Crystal, Space group, Case, Method, Result, experiment
trigonal SrWF6, P312, -, SCAN+rVV10, ΔE_f -3.01 eV/atom, -
monoclinic MgPb4Se5, C2/m, -, PBEsol, lowest Γ-point phonon frequency excluding acoustic modes (imaginary reported as negative) 41.34 cm⁻¹, -
orthorhombic CaHP, Pnma, -, optB86b-vdW, volume 17.3 Å^3/atom, -
Cu2GaBSe4, I-4, -, r²SCAN, calculated E_g (direct) 1.291 eV, -
tetragonal Ba2Zn2OSe2F2, I4/mmm, -, r²SCAN, volume 19.3 Å^3/atom, -
cubic Ti3Pt, Pm-3n, +4.5% shear deformation between [001] and [110], r²SCAN, nearest-neighbor distance averaged over all atoms 2.573 Å; min. Ti–1NN distance 2.511 Å; maximum first-shell bond length around titanium 3.127 Å, -
orthorhombic In3Al2NP4, Imm2, -, SevenNet-l3i5 (machine-learned potential), volume 21.4 Å^3/atom, -
hexagonal La2O3, P-3m1, +1% uniaxial strain along [1-100], r²SCAN, unit cell dimension a 3.955 Å; lattice parameter c 6.106 Å; theoretical density 6.595 g/cm^3; nearest-neighbor distance averaged over all atoms 2.434 Å; min. O–1NN distance 2.367 Å; maximum first-shell bond length around oxygen 2.767 Å, "unstrained La2O3 (La2O3 type (D5_2), P-3m1): a = 3.93, c = 6.11 Å; unstrained La2O3 (P-3m1): density 6.51 g/cm³ (approximate)"
hexagonal ordered Mg0.5Zn1.5Ni, P6/mmm, -, HISS, electronic DOS in a window of about ±0.2 eV centered on the Fermi energy 0.358 states/eV per atom; isotropic shear modulus μ (Hill approximation) 46.17 GPa; Young's modulus E in the Hill approximation 120.8 GPa; C11 148.0 GPa; C12 70.52 GPa; C13 76.89 GPa, -
tetragonal BiSbO4, I4_1/a, -, MACE-MPA-0 (machine-learned potential), ΔE_f -1.46 eV/atom, -
monoclinic Al2BiSbTe4, P2/m, -, PBEsol, volume 27.1 Å^3/atom, -
tetragonal ordered BeSe0.4Te0.6, I-4m2, pressurized to 3 GPa, r²SCAN, volume strain ε_V -4.065 %, -